We ran r2SCAN on Cd2HgS2Se in P3m1 and found that its calculated min. direct gap is 0.334 eV.

We ran HSE06@PBE on the (11-20) surface of SiGe in R3m (6.0 Å film, hydrogen-capped) and found that its calculated min. direct gap is 2.084 eV.

When the (11-20) surface of AlInO3 in R3c (10.4 Å thick) is calculated with PBE, the calculated min. direct gap is 1.758 eV.

We ran r2SCAN+D3(BJ)-ATM on Y2Sc3N5 in I4/mmm and found that its calculated min. direct gap is 0.522 eV.